Relaxed structures from a DFT study of an As vacancy near the interface of pseudomorphic Al0.25Ga0.75As on GaAs(001)

They can include metastable forms and reference structures, such as a clean host or a free molecule. Learned potentials proposed many of the starting structures, and made any amorphous part.

A periodic cell (Al12As95Ga84, net moment 1 μB), relaxed in r2SCAN:
191
Lattice="11.3359 0 0 0 11.3359 0 0 0 34.0223" pbc="T T T"
As 1.414 1.406 0.688
As 7.087 1.406 0.686
As 4.255 4.248 0.689
As 9.924 4.242 0.688
As 1.418 7.069 0.682
As 7.081 7.075 0.69
As 4.259 9.912 0.683
As 9.921 9.916 0.686
Ga 0.002 2.826 2.111
Ga 5.67 2.827 2.107
Ga 2.836 5.662 2.111
Ga 8.505 5.661 2.108
Ga 0.004 8.494 2.103
Ga 5.669 8.495 2.111
Ga 2.837 11.326 2.105
Ga 8.505 11.33 2.111
As 4.252 1.41 3.524
As 9.921 1.411 3.529
As 1.417 4.246 3.527
As 7.086 4.246 3.526
As 4.252 7.08 3.529
As 9.922 7.079 3.524
As 1.418 9.912 3.525
As 7.085 9.914 3.527
Ga 2.836 2.829 4.944
Ga 8.503 2.83 4.946
Ga 0.001 5.664 4.945
Ga 5.67 5.663 4.946
Ga 2.835 8.498 4.946
Ga 8.504 8.498 4.944
Ga 0.002 11.33 4.945
Ga 5.669 11.332 4.945
As 1.418 1.414 6.363
As 7.084 1.414 6.364
As 4.251 4.247 6.363
As 9.919 4.249 6.363
As 1.417 7.082 6.364
As 7.086 7.082 6.363
As 4.251 9.917 6.364
As 9.919 9.915 6.364
Ga 0.001 2.833 7.782
Ga 5.668 2.832 7.783
Ga 2.834 5.666 7.782
Ga 8.503 5.667 7.783
Ga 0 8.5 7.783
Ga 5.669 8.501 7.782
Ga 2.835 11.335 7.783
Ga 8.502 11.334 7.782
As 4.25 1.417 9.202
As 9.918 1.417 9.2
As 1.416 4.251 9.202
As 7.084 4.251 9.2
As 4.251 7.085 9.2
As 9.918 7.085 9.202
As 1.416 9.919 9.201
As 7.084 9.919 9.202
Ga -0.001 0.002 10.618
Ga 5.667 0.001 10.621
Ga 2.833 2.835 10.621
Ga 8.501 2.835 10.619
Ga 0 5.67 10.621
Ga 5.668 5.669 10.619
Ga 2.834 8.503 10.619
Ga 8.502 8.504 10.621
As 1.414 1.419 12.038
As 7.083 1.42 12.038
As 4.25 4.254 12.038
As 9.917 4.254 12.038
As 1.417 7.09 12.039
As 7.083 7.087 12.038
As 4.248 9.921 12.039
As 9.919 9.924 12.038
Ga 2.83 0.002 13.457
Ga 8.501 0.005 13.457
Ga 5.667 2.839 13.458
Ga 11.334 2.838 13.457
Ga 2.834 5.673 13.457
Ga 8.5 5.672 13.457
Ga 0.001 8.51 13.459
Ga 5.667 8.505 13.457
As 4.245 1.421 14.871
As 9.916 1.424 14.876
As 1.415 4.256 14.873
As 7.083 4.257 14.877
As 4.249 7.091 14.877
As 9.918 7.094 14.871
As 1.415 9.926 14.885
As 7.083 9.924 14.873
Ga 5.662 0.005 16.287
Ga 11.33 0.012 16.301
Ga 2.83 2.838 16.292
Ga 8.5 2.841 16.298
Ga 0 5.679 16.287
Ga 5.666 5.675 16.296
Ga 2.836 8.507 16.302
Ga 8.503 8.51 16.293
As 1.411 1.433 17.719
As 7.072 1.422 17.705
As 4.248 4.254 17.709
As 9.919 4.27 17.707
As 1.413 7.088 17.714
As 7.088 7.093 17.71
As 4.256 9.928 17.717
As 9.911 9.93 17.717
Ga 2.827 0.006 19.13
Ga 8.48 0.009 19.13
Ga 5.663 2.839 19.13
Ga 11.333 2.866 19.135
Ga 2.831 5.666 19.129
Ga 8.504 5.68 19.133
Ga 0 8.515 19.13
Ga 5.681 8.512 19.135
As 9.891 1.45 20.524
As 7.084 4.258 20.546
As 4.267 7.075 20.531
As 4.243 1.425 20.551
As 1.413 4.275 20.579
As 9.918 7.101 20.555
As 1.419 9.924 20.55
As 7.083 9.928 20.58
Al 11.305 0.035 21.917
Ga 2.858 8.482 21.942
Al 5.639 0.01 21.987
Ga 2.837 2.836 21.985
Ga 8.491 2.852 21.98
Al 5.675 5.668 21.971
Al 11.334 5.715 22
Ga 8.519 8.507 22
As 1.376 1.411 23.36
As 7.072 1.42 23.389
As 4.249 4.262 23.394
As 9.921 4.271 23.392
As 1.436 7.147 23.415
As 7.081 7.093 23.396
As 4.214 9.904 23.394
As 9.953 9.963 23.384
Ga 8.502 -0.001 24.791
Ga 0.002 2.837 24.792
Ga 5.608 2.784 24.811
Ga 2.836 5.691 24.806
Ga 8.558 5.734 24.814
Ga 5.647 8.503 24.808
Ga 0.324 8.871 24.846
Ga 2.506 11.06 24.788
As 4.108 1.275 26.143
As 10.067 7.233 26.148
As 9.977 1.358 26.213
As 1.42 4.252 26.21
As 7.087 4.252 26.195
As 4.182 7.153 26.246
As 7.086 9.916 26.21
Ga 2.843 2.795 27.588
Ga 8.514 2.815 27.625
Al 5.65 5.68 27.614
Al 11.333 5.703 27.591
Ga 8.536 8.485 27.591
Ga 2.678 8.623 27.638
Al 0.076 11.236 27.62
Al 5.625 11.329 27.588
As 1.436 1.376 29.018
As 7.067 1.399 29.008
As 4.254 4.228 29.014
As 9.929 4.259 29.01
As 7.1 7.075 29.014
As 4.244 9.919 29.039
As 9.943 9.89 29.03
As 1.404 7.068 29.057
Ga 8.503 0 30.431
Ga 5.673 2.825 30.445
Ga 11.329 2.818 30.426
Ga 2.847 5.644 30.447
Ga 8.503 5.656 30.446
Ga 5.676 8.482 30.438
Ga -0.001 8.476 30.478
Ga 2.852 11.328 30.472
As 4.26 1.417 31.882
As 9.917 1.411 31.859
As 1.419 4.226 31.861
As 7.088 4.241 31.869
As 4.258 7.071 31.865
As 9.91 7.068 31.885
As 1.42 9.909 31.879
As 7.094 9.908 31.859
Ga 2.836 2.825 33.299
Ga 8.504 2.826 33.291
Al 0.004 5.649 33.283
Al 5.672 5.659 33.286
Ga 2.84 8.49 33.291
Ga 8.499 8.493 33.298
Al 0 11.329 33.284
Al 5.678 11.326 33.283

A periodic cell (Al12As95Ga84, charge +1), relaxed in r2SCAN:
191
Lattice="11.3359 0 0 0 11.3359 0 0 0 34.0223" pbc="T T T"
As 1.407 1.39 0.692
As 7.074 1.386 0.678
As 4.243 4.226 0.685
As 9.917 4.225 0.685
As 1.402 7.039 0.675
As 7.076 7.06 0.692
As 4.252 9.898 0.686
As 9.915 9.898 0.689
Ga 5.664 2.81 2.109
Ga 11.332 2.813 2.117
Ga 2.828 5.644 2.113
Ga 8.5 5.646 2.113
Ga 5.664 8.483 2.117
Ga 11.33 8.471 2.107
Ga 2.832 11.315 2.114
Ga 8.494 11.315 2.113
As 4.247 1.399 3.527
As 9.911 1.399 3.526
As 1.41 4.235 3.53
As 7.078 4.233 3.523
As 4.244 7.066 3.526
As 9.913 7.066 3.528
As 1.41 9.896 3.521
As 7.078 9.903 3.53
Ga 2.831 2.821 4.949
Ga 8.497 2.821 4.948
Ga 5.664 5.654 4.947
Ga 2.829 8.488 4.948
Ga 8.498 8.489 4.949
Ga 11.332 11.319 4.944
Ga 11.332 5.655 4.951
Ga 5.664 11.324 4.951
As 1.41 1.406 6.362
As 7.079 1.409 6.365
As 4.245 4.242 6.364
As 9.912 4.242 6.364
As 1.411 7.077 6.365
As 7.079 7.076 6.364
As 4.244 9.91 6.364
As 9.914 9.91 6.364
Ga 5.664 2.83 7.785
Ga 11.332 2.829 7.783
Ga 2.831 5.664 7.785
Ga 8.498 5.664 7.785
Ga 5.664 8.497 7.784
Ga 11.332 8.498 7.785
Ga 2.83 11.331 7.784
Ga 8.499 11.332 7.784
As 4.245 1.417 9.201
As 9.913 1.417 9.202
As 1.411 4.251 9.202
As 7.079 4.251 9.202
As 4.245 7.085 9.203
As 9.913 7.085 9.202
As 1.411 9.919 9.202
As 7.08 9.919 9.202
Ga 5.664 0.005 10.62
Ga 11.333 0.004 10.62
Ga 2.831 2.838 10.62
Ga 8.498 2.839 10.62
Ga 5.665 5.672 10.62
Ga 11.333 5.673 10.621
Ga 2.83 8.507 10.62
Ga 8.499 8.507 10.621
As 1.412 1.425 12.039
As 7.079 1.427 12.04
As 4.246 4.26 12.04
As 9.913 4.26 12.039
As 1.411 7.096 12.042
As 7.08 7.093 12.039
As 4.245 9.928 12.039
As 9.915 9.928 12.04
Ga 2.831 0.014 13.456
Ga 8.499 0.014 13.455
Ga 5.666 2.848 13.458
Ga 11.333 2.847 13.454
Ga 2.832 5.681 13.456
Ga 8.499 5.681 13.456
Ga 5.665 8.515 13.454
Ga 11.333 8.518 13.461
As 4.245 1.435 14.878
As 9.914 1.437 14.876
As 1.413 4.267 14.874
As 7.082 4.269 14.881
As 4.248 7.103 14.877
As 9.912 7.103 14.879
As 1.414 9.941 14.884
As 7.08 9.935 14.874
Ga 5.666 0.02 16.286
Ga 11.332 0.031 16.296
Ga 2.83 2.857 16.293
Ga 8.503 2.857 16.294
Ga 5.667 5.693 16.294
Ga 11.334 5.688 16.287
Ga 2.835 8.522 16.294
Ga 8.496 8.524 16.294
As 7.081 1.438 17.709
As 1.406 1.458 17.724
As 4.246 4.279 17.713
As 9.918 4.282 17.717
As 1.412 7.105 17.71
As 7.079 7.112 17.723
As 4.254 9.945 17.715
As 9.916 9.945 17.711
Ga 2.825 0.026 19.114
Ga 8.504 0.031 19.122
Ga 5.671 2.865 19.115
Ga 2.832 5.699 19.128
Ga 8.507 5.702 19.132
Ga 5.667 8.534 19.141
Ga 11.331 8.525 19.121
Ga 0 2.888 19.15
As 4.241 1.449 20.532
As 7.083 4.282 20.545
As 1.415 9.941 20.541
As 9.918 1.45 20.552
As 1.4 4.337 20.593
As 4.234 7.121 20.563
As 9.925 7.118 20.565
As 7.109 9.941 20.564
Al 5.678 0.043 21.926
Ga 2.846 2.894 21.935
Al 11.309 11.328 21.945
Ga 8.507 2.877 21.957
Al 5.666 5.701 21.952
Ga 2.775 8.498 21.981
Ga 8.536 8.531 22.001
Al 0.015 5.791 22.054
As 1.374 1.462 23.342
As 7.064 1.461 23.358
As 4.235 4.305 23.38
As 9.932 4.289 23.383
As 7.087 7.103 23.381
As 4.274 9.902 23.352
As 9.956 9.946 23.44
As 1.347 7.281 23.562
Ga 3.079 0.273 24.528
Ga 8.485 0.04 24.746
Ga 5.687 2.902 24.773
Ga 11.314 2.861 24.815
Ga 2.776 5.708 24.774
Ga 8.538 5.721 24.796
Ga 5.712 8.532 24.815
Ga 0.102 8.911 25.202
As 9.937 1.371 26.19
As 4.284 1.455 26.232
As 1.419 4.253 26.214
As 7.129 4.261 26.208
As 4.268 7.069 26.179
As 9.958 7.145 26.216
As 7.129 9.921 26.214
Al 0.022 11.025 27.33
Ga 2.782 2.799 27.642
Ga 8.521 2.795 27.63
Al 5.67 5.62 27.635
Al 11.306 5.655 27.598
Al 5.696 11.309 27.599
Ga 8.492 8.446 27.658
Ga 3.026 8.265 27.853
As 1.357 1.229 28.877
As 7.079 1.394 29.033
As 4.236 4.207 29.034
As 9.925 4.224 29.03
As 9.938 9.886 29.001
As 1.373 7.031 29.076
As 7.063 7.037 29.054
As 4.268 9.932 29.053
Ga 11.33 2.72 30.371
Ga 2.787 11.321 30.445
Ga 8.518 11.313 30.433
Ga 5.662 2.804 30.466
Ga 2.841 5.606 30.489
Ga 8.5 5.627 30.469
Ga 5.677 8.455 30.488
Ga 11.314 8.499 30.481
As 1.394 4.16 31.831
As 4.23 1.383 31.858
As 9.919 1.382 31.863
As 7.079 4.218 31.88
As 4.237 7.055 31.886
As 9.912 7.053 31.876
As 1.414 9.893 31.884
As 7.099 9.897 31.862
Ga 2.827 2.8 33.298
Ga 8.501 2.804 33.298
Al 5.665 5.639 33.301
Al 11.333 5.612 33.267
Ga 2.825 8.475 33.315
Ga 8.499 8.472 33.306
Al 5.66 11.307 33.278
Al 11.33 11.311 33.297

A periodic cell (Al12As95Ga84, charge +1), relaxed in r2SCAN:
191
Lattice="11.3359 0 0 0 11.3359 0 0 0 34.0223" pbc="T T T"
As 1.439 1.422 0.689
As 7.112 1.419 0.685
As 4.277 4.261 0.692
As 9.951 4.263 0.678
As 1.439 7.085 0.686
As 7.111 7.094 0.685
As 4.298 9.935 0.675
As 9.947 9.93 0.692
Ga 2.866 0.007 2.107
Ga 8.524 0.005 2.117
Ga 0.022 2.843 2.114
Ga 5.691 2.836 2.113
Ga 2.854 5.673 2.118
Ga 8.527 5.673 2.109
Ga 0.022 8.505 2.114
Ga 5.692 8.508 2.113
As 4.272 1.423 3.528
As 9.938 1.425 3.527
As 1.434 4.259 3.53
As 7.104 4.259 3.524
As 4.271 7.093 3.526
As 9.938 7.09 3.527
As 1.441 9.926 3.521
As 7.102 9.927 3.53
Ga 0.017 0.004 4.945
Ga 2.848 2.838 4.949
Ga 8.516 2.839 4.948
Ga 5.683 5.672 4.947
Ga 2.849 8.507 4.948
Ga 8.516 8.506 4.949
Ga 5.682 0.004 4.951
Ga 0.013 5.673 4.951
As 1.427 1.423 6.364
As 7.095 1.424 6.365
As 4.261 4.258 6.364
As 9.928 4.257 6.365
As 1.427 7.092 6.364
As 7.095 7.091 6.364
As 4.26 9.925 6.365
As 9.931 9.926 6.362
Ga 2.839 0.003 7.785
Ga 8.508 0.003 7.784
Ga 0.005 2.837 7.784
Ga 5.673 2.838 7.785
Ga 2.839 5.672 7.785
Ga 8.506 5.672 7.785
Ga 0.005 8.506 7.784
Ga 5.673 8.505 7.785
As 4.251 1.422 9.202
As 9.919 1.422 9.202
As 1.417 4.256 9.202
As 7.085 4.257 9.202
As 4.251 7.091 9.203
As 9.919 7.091 9.201
As 1.417 9.925 9.202
As 7.086 9.925 9.202
Ga 5.663 0.002 10.621
Ga 11.332 0.003 10.62
Ga 2.829 2.836 10.621
Ga 8.497 2.837 10.62
Ga 5.664 5.67 10.62
Ga 11.331 5.671 10.62
Ga 2.829 8.505 10.62
Ga 8.498 8.504 10.62
As 1.408 1.421 12.04
As 7.076 1.422 12.039
As 4.243 4.255 12.039
As 9.91 4.256 12.04
As 1.408 7.09 12.039
As 7.076 7.089 12.04
As 4.24 9.924 12.042
As 9.911 9.923 12.039
Ga 2.818 0.002 13.461
Ga 8.489 0.002 13.453
Ga 5.654 2.836 13.456
Ga 11.322 2.836 13.455
Ga 2.821 5.67 13.454
Ga 8.487 5.669 13.458
Ga 5.654 8.503 13.455
Ga 11.322 8.504 13.456
As 4.232 1.423 14.879
As 9.899 1.421 14.876
As 1.401 4.255 14.874
As 7.066 4.254 14.88
As 4.233 7.088 14.877
As 9.9 7.09 14.878
As 1.395 9.921 14.884
As 7.069 9.922 14.874
Ga 5.647 0.001 16.287
Ga 11.304 0.002 16.295
Ga 2.811 2.839 16.294
Ga 8.478 2.832 16.294
Ga 5.643 5.668 16.293
Ga 11.316 5.669 16.286
Ga 2.813 8.5 16.294
Ga 8.479 8.505 16.292
As 1.39 1.419 17.711
As 7.053 1.417 17.717
As 4.224 4.256 17.723
As 9.898 4.253 17.709
As 1.39 7.082 17.715
As 7.056 7.089 17.713
As 4.23 9.923 17.71
As 9.877 9.929 17.724
Ga 2.81 0.004 19.121
Ga 8.447 -0.001 19.15
Ga 5.633 2.828 19.132
Ga 11.304 2.831 19.122
Ga 2.801 5.668 19.14
Ga 8.47 5.664 19.115
Ga 5.636 8.502 19.128
Ga 11.309 8.51 19.114
As 7.053 4.252 20.545
As 9.886 7.094 20.532
As 1.395 9.92 20.541
As 4.217 1.41 20.565
As 9.885 1.417 20.552
As 1.395 4.226 20.564
As 4.215 7.101 20.563
As 6.998 9.935 20.593
Al 0.008 0.027 21.945
Al 11.293 5.657 21.926
Ga 8.441 8.489 21.934
Ga 2.804 2.8 22.001
Ga 8.458 2.828 21.957
Al 5.634 5.67 21.951
Ga 2.837 8.56 21.98
Al 5.545 11.32 22.054
As 9.873 9.962 23.341
As 1.39 1.38 23.439
As 7.046 1.404 23.384
As 4.232 4.249 23.381
As 9.874 4.272 23.357
As 1.433 7.061 23.352
As 7.03 7.101 23.38
As 4.055 9.988 23.561
Ga 11.061 8.257 24.527
Ga 11.295 2.851 24.745
Ga 8.475 0.022 24.815
Ga 5.614 2.798 24.796
Ga 2.803 5.624 24.814
Ga 8.433 5.649 24.773
Ga 5.628 8.56 24.773
Ga 2.425 11.235 25.201
As 4.191 1.379 26.215
As 9.964 1.399 26.191
As 1.414 4.206 26.214
As 7.074 4.208 26.208
As 4.266 7.069 26.179
As 9.881 7.052 26.232
As 7.083 9.917 26.214
Al 0.31 11.313 27.332
Al 5.682 0.032 27.598
Ga 8.542 2.816 27.629
Al 0.027 5.641 27.598
Al 5.715 5.667 27.635
Ga 8.537 8.555 27.642
Ga 2.891 2.845 27.658
Ga 3.072 8.313 27.853
As 10.106 9.979 28.878
As 1.45 1.398 29.001
As 7.113 1.412 29.03
As 9.943 4.258 29.033
As 7.129 7.1 29.034
As 4.299 4.273 29.055
As 1.404 7.069 29.053
As 4.306 9.966 29.076
Ga 8.616 0.008 30.372
Ga 0.023 2.818 30.432
Ga 0.015 8.55 30.445
Ga 2.838 0.024 30.482
Ga 5.71 2.837 30.469
Ga 2.882 5.66 30.488
Ga 8.532 5.675 30.466
Ga 5.731 8.496 30.489
As 7.176 9.943 31.831
As 4.284 1.425 31.876
As 9.955 1.418 31.863
As 1.44 4.238 31.862
As 7.118 4.258 31.88
As 4.282 7.1 31.887
As 9.953 7.106 31.859
As 1.444 9.923 31.884
Al 0.026 0.007 33.297
Al 5.724 0.004 33.268
Ga 2.865 2.838 33.307
Ga 8.533 2.836 33.298
Al 0.03 5.676 33.278
Al 5.698 5.671 33.301
Ga 2.862 8.512 33.315
Ga 8.537 8.51 33.299

A periodic cell (Al12As95Ga84, charge +1), relaxed in r2SCAN:
191
Lattice="11.3359 0 0 0 11.3359 0 0 0 34.0223" pbc="T T T"
As 1.415 1.422 0.692
As 7.085 1.413 0.699
As 4.251 4.26 0.7
As 9.923 4.25 0.699
As 1.411 7.078 0.692
As 7.075 7.085 0.7
As 4.258 9.925 0.692
As 9.914 9.921 0.692
Ga 2.836 0.005 2.113
Ga 8.504 -0.001 2.123
Ga 0.001 2.832 2.122
Ga 5.667 2.835 2.118
Ga 2.831 5.672 2.122
Ga 8.501 5.669 2.118
Ga 5.664 8.505 2.122
Ga 11.331 8.499 2.113
As 4.251 1.418 3.533
As 9.92 1.416 3.536
As 1.416 4.252 3.535
As 7.083 4.252 3.532
As 4.249 7.087 3.536
As 9.918 7.085 3.533
As 1.415 9.92 3.525
As 7.083 9.92 3.535
Ga 2.83 8.505 4.949
Ga 5.667 0.001 4.952
Ga 2.834 2.835 4.951
Ga 8.501 2.835 4.95
Ga 5.667 5.669 4.951
Ga 11.335 5.669 4.952
Ga 8.501 8.502 4.951
Ga 0.002 11.334 4.95
As 1.417 1.416 6.367
As 7.085 1.418 6.367
As 4.251 4.251 6.367
As 9.918 4.251 6.367
As 1.416 7.086 6.367
As 7.085 7.085 6.367
As 4.249 9.92 6.367
As 9.919 9.918 6.367
Ga 2.834 0.001 7.784
Ga 8.502 0 7.783
Ga 0 2.833 7.783
Ga 5.668 2.834 7.784
Ga 2.834 5.669 7.783
Ga 8.502 5.668 7.784
Ga -0.001 8.502 7.784
Ga 5.667 8.502 7.782
As 4.251 1.417 9.202
As 9.919 1.417 9.201
As 1.417 4.251 9.201
As 7.085 4.251 9.202
As 4.251 7.085 9.201
As 9.919 7.085 9.202
As 1.417 9.919 9.201
As 7.085 9.919 9.201
Ga 0.001 -0.001 10.615
Ga 5.669 0 10.616
Ga 2.834 2.834 10.616
Ga 8.502 2.834 10.615
Ga 0 5.667 10.616
Ga 5.668 5.668 10.615
Ga 2.834 8.502 10.615
Ga 8.502 8.502 10.616
As 1.418 1.416 12.036
As 7.086 1.417 12.036
As 4.252 4.251 12.036
As 9.919 4.25 12.036
As 1.417 7.085 12.036
As 7.085 7.084 12.036
As 4.251 9.919 12.036
As 9.92 9.918 12.036
Ga 2.836 0 13.449
Ga 8.504 -0.001 13.447
Ga 0.001 2.832 13.447
Ga 5.669 2.834 13.448
Ga 2.835 5.669 13.447
Ga 8.502 5.667 13.448
Ga 0 8.501 13.449
Ga 5.667 8.502 13.447
As 4.252 1.418 14.871
As 9.92 1.416 14.871
As 1.419 4.25 14.867
As 7.087 4.25 14.872
As 4.251 7.085 14.871
As 9.918 7.084 14.871
As 1.419 9.918 14.871
As 7.086 9.918 14.868
Ga 5.673 0.001 16.277
Ga 2.836 2.837 16.281
Ga 8.504 2.832 16.284
Ga 0 5.663 16.277
Ga 5.669 5.668 16.28
Ga 2.835 8.502 16.285
Ga 8.499 8.5 16.281
Ga 0.002 11.334 16.28
As 1.418 1.419 17.702
As 7.086 1.414 17.706
As 4.255 4.252 17.706
As 9.922 4.25 17.707
As 1.415 7.078 17.703
As 7.084 7.082 17.706
As 4.259 9.922 17.703
As 9.918 9.918 17.702
Ga 2.847 0.011 19.106
Ga 8.507 0.001 19.115
Ga 0 2.829 19.116
Ga 5.675 2.838 19.115
Ga 2.836 5.669 19.114
Ga 8.499 5.661 19.116
Ga 5.668 8.5 19.115
Ga 11.325 8.489 19.107
As 4.26 1.423 20.548
As 9.92 1.416 20.549
As 1.419 4.249 20.545
As 7.088 4.249 20.55
As 4.25 7.086 20.546
As 9.914 7.077 20.549
As 1.418 9.918 20.511
As 7.088 9.917 20.545
Ga 2.819 8.517 21.925
Al 0.016 11.32 21.925
Al 5.69 0.015 21.955
Ga 8.504 2.833 21.967
Ga 2.859 2.857 21.958
Al 11.321 5.647 21.956
Al 5.669 5.668 21.958
Ga 8.48 8.478 21.959
As 1.386 1.428 23.369
As 7.101 1.413 23.4
As 9.924 4.235 23.4
As 4.255 4.272 23.4
As 1.447 7.068 23.37
As 7.064 7.081 23.4
As 4.269 9.889 23.369
As 9.909 9.949 23.37
Ga 3.062 0.225 24.604
Ga 11.113 8.276 24.607
Ga 8.513 0.01 24.846
Ga 11.326 2.823 24.846
Ga 5.697 2.862 24.795
Ga 8.474 5.639 24.795
Ga 2.86 5.688 24.853
Ga 5.647 8.476 24.853
As 1.417 4.256 26.224
As 7.08 9.919 26.224
As 10.045 1.29 26.265
As 4.279 1.452 26.263
As 7.082 4.254 26.253
As 9.884 7.057 26.263
As 4.099 7.236 26.285
Ga 2.466 8.868 27.53
Al 5.601 5.734 27.625
Al 0.25 11.085 27.596
Ga 2.809 2.847 27.671
Ga 8.555 2.781 27.651
Al 0.025 5.67 27.664
Ga 8.488 8.527 27.671
Al 5.665 11.311 27.664
As 1.423 1.368 29.037
As 7.087 1.41 29.046
As 9.925 4.249 29.046
As 4.253 4.266 29.046
As 1.416 7.144 29.02
As 7.069 7.082 29.046
As 4.191 9.919 29.019
As 9.967 9.912 29.037
Ga 2.832 5.702 30.448
Ga 5.633 8.503 30.447
Ga 2.863 0.013 30.494
Ga 8.522 0.003 30.458
Ga 5.673 2.842 30.473
Ga 11.332 2.813 30.458
Ga 8.493 5.663 30.473
Ga 11.322 8.473 30.494
As 4.261 1.435 31.899
As 9.921 1.414 31.886
As 1.418 4.255 31.854
As 7.084 4.251 31.89
As 4.243 7.093 31.886
As 9.9 7.074 31.899
As 1.416 9.919 31.882
As 7.08 9.917 31.854
Al 5.679 0.001 33.296
Ga 8.503 2.833 33.314
Ga 2.832 2.851 33.307
Al 5.663 5.673 33.302
Al 11.335 5.657 33.296
Ga 2.826 8.51 33.312
Ga 8.484 8.504 33.307
Al 0.005 11.331 33.304

A periodic cell (Al12As95Ga84, charge +3), relaxed in r2SCAN:
191
Lattice="11.3359 0 0 0 11.3359 0 0 0 34.0223" pbc="T T T"
As 1.41 1.388 0.683
As 7.077 1.384 0.669
As 4.243 4.222 0.675
As 9.918 4.221 0.675
As 1.405 7.038 0.665
As 7.079 7.058 0.682
As 4.252 9.894 0.677
As 9.915 9.893 0.68
Ga 5.665 2.807 2.097
Ga 11.333 2.81 2.106
Ga 2.83 5.641 2.102
Ga 8.502 5.643 2.101
Ga 5.666 8.479 2.106
Ga 11.332 8.467 2.095
Ga 2.833 11.311 2.103
Ga 8.495 11.312 2.102
As 4.248 1.396 3.515
As 9.913 1.396 3.515
As 1.411 4.232 3.518
As 7.079 4.231 3.511
As 4.245 7.064 3.514
As 9.915 7.062 3.516
As 1.411 9.893 3.509
As 7.079 9.901 3.518
Ga 2.833 2.818 4.941
Ga 8.499 2.819 4.94
Ga 5.666 5.651 4.939
Ga 11.334 5.652 4.944
Ga 2.831 8.485 4.941
Ga 8.5 8.486 4.941
Ga 5.665 11.321 4.944
Ga 11.333 11.316 4.937
As 1.411 1.405 6.35
As 7.08 1.407 6.354
As 4.246 4.24 6.353
As 9.913 4.24 6.353
As 1.412 7.075 6.354
As 7.079 7.074 6.352
As 4.245 9.908 6.353
As 9.914 9.908 6.353
Ga 5.666 2.828 7.784
Ga 11.334 2.827 7.782
Ga 2.832 5.661 7.784
Ga 8.499 5.662 7.784
Ga 5.666 8.495 7.783
Ga 11.334 8.496 7.784
Ga 2.831 11.329 7.783
Ga 8.5 11.33 7.783
As 4.245 1.416 9.192
As 9.914 1.416 9.193
As 1.411 4.25 9.193
As 7.079 4.25 9.193
As 4.245 7.084 9.194
As 9.913 7.085 9.193
As 1.411 9.918 9.193
As 7.08 9.918 9.193
Ga 5.665 0.004 10.626
Ga 11.334 0.003 10.626
Ga 2.832 2.837 10.626
Ga 8.499 2.838 10.626
Ga 5.666 5.671 10.626
Ga 11.334 5.673 10.627
Ga 2.831 8.506 10.627
Ga 8.5 8.506 10.627
As 1.412 1.425 12.033
As 7.079 1.427 12.035
As 4.246 4.26 12.034
As 9.913 4.261 12.034
As 1.411 7.096 12.037
As 7.08 7.093 12.034
As 4.245 9.928 12.034
As 9.914 9.929 12.035
Ga 2.832 0.014 13.469
Ga 8.499 0.014 13.468
Ga 5.666 2.849 13.47
Ga 11.334 2.847 13.466
Ga 2.832 5.682 13.468
Ga 8.499 5.682 13.469
Ga 5.665 8.515 13.466
Ga 11.334 8.519 13.473
As 4.245 1.436 14.876
As 9.913 1.438 14.874
As 1.412 4.268 14.872
As 7.081 4.27 14.879
As 4.247 7.103 14.875
As 9.912 7.105 14.877
As 1.413 9.942 14.882
As 7.08 9.936 14.873
Ga 5.666 0.02 16.302
Ga 11.333 0.032 16.311
Ga 2.83 2.858 16.308
Ga 8.503 2.858 16.31
Ga 5.667 5.694 16.31
Ga 11.334 5.689 16.302
Ga 2.835 8.523 16.309
Ga 8.496 8.525 16.31
As 7.081 1.439 17.71
As 1.406 1.46 17.726
As 4.245 4.281 17.715
As 9.918 4.283 17.718
As 1.412 7.107 17.711
As 7.078 7.113 17.724
As 4.253 9.945 17.716
As 9.916 9.947 17.712
Ga 2.825 0.027 19.129
Ga 8.504 0.032 19.138
Ga 5.671 2.866 19.131
Ga 2.832 5.7 19.144
Ga 8.507 5.703 19.148
Ga 11.331 8.526 19.136
Ga 0 2.89 19.166
Ga 5.666 8.535 19.157
As 4.24 1.451 20.535
As 7.084 4.283 20.547
As 1.416 9.941 20.543
As 9.917 1.452 20.554
As 1.4 4.338 20.596
As 4.232 7.123 20.566
As 9.925 7.12 20.567
As 7.109 9.94 20.565
Al 5.678 0.042 21.935
Ga 2.845 2.894 21.947
Ga 8.507 2.879 21.969
Al 5.665 5.702 21.96
Ga 2.774 8.5 21.995
Ga 8.536 8.532 22.014
Al 11.308 11.329 21.953
Al 0.015 5.794 22.066
As 1.372 1.463 23.343
As 7.064 1.462 23.358
As 4.235 4.306 23.381
As 9.932 4.289 23.385
As 7.086 7.103 23.383
As 4.276 9.903 23.355
As 9.956 9.945 23.44
As 1.345 7.284 23.567
Ga 3.083 0.279 24.527
Ga 8.484 0.041 24.75
Ga 5.688 2.903 24.778
Ga 11.313 2.86 24.82
Ga 2.775 5.707 24.779
Ga 8.538 5.721 24.801
Ga 5.712 8.531 24.82
Ga 0.098 8.916 25.212
As 9.937 1.371 26.191
As 4.286 1.456 26.233
As 1.419 4.252 26.213
As 7.13 4.26 26.207
As 4.27 7.066 26.178
As 9.958 7.145 26.213
As 7.131 9.92 26.213
Al 0.023 11.022 27.325
Ga 2.782 2.798 27.642
Ga 8.521 2.793 27.627
Al 5.671 5.618 27.633
Al 11.304 5.653 27.597
Al 5.698 11.309 27.598
Ga 8.492 8.444 27.658
Ga 3.032 8.257 27.857
As 1.359 1.226 28.872
As 7.081 1.393 29.031
As 4.237 4.205 29.031
As 9.925 4.221 29.027
As 9.94 9.884 28.997
As 1.371 7.029 29.073
As 7.064 7.035 29.052
As 4.27 9.932 29.051
Ga 11.331 2.716 30.362
Ga 2.787 11.32 30.439
Ga 8.52 11.311 30.424
Ga 5.662 2.802 30.459
Ga 2.84 5.604 30.481
Ga 8.501 5.624 30.462
Ga 5.678 8.454 30.481
Ga 11.315 8.498 30.474
As 1.394 4.156 31.823
As 4.232 1.381 31.852
As 9.921 1.379 31.856
As 7.08 4.216 31.874
As 4.238 7.053 31.879
As 9.914 7.051 31.869
As 1.416 9.891 31.878
As 7.101 9.895 31.855
Ga 2.827 2.797 33.286
Ga 8.503 2.801 33.285
Al -0.001 5.61 33.257
Al 5.667 5.637 33.291
Ga 2.827 8.472 33.302
Ga 8.501 8.469 33.294
Al 5.662 11.304 33.268
Al 11.332 11.308 33.288
